{"formula": "calcium magnesium silicide (010) surface", "sg": "Pnma", "case": "4.4 Å thick layer", "xc": "revPBE+D3(BJ)", "electron work function [eV]": 2.70}
{"formula": "CoIr", "sg": "C2/m", "xc": "DFT (PBEsol)", "remark": "doubtful", "total magnetic moment per atom [μ_B/atom]": 0.48}
{"formula": "ReIrLi2O6", "sg": "R3", "case": "point defect Ir_Li^0 (site 1 of 2), 40 atoms per supercell, pure elements as reference", "xc": "DFT (PBEsol)", "remark": "doubtful", "E_form [eV]": 5.14}
{"formula": "SnScSbTe4", "case": "neutral Te vacancy (next to 3 Sb) in a sheet, 28-atom cell", "xc": "DFT-LDA", "remark": "doubtful", "electron work function [eV]": 4.43}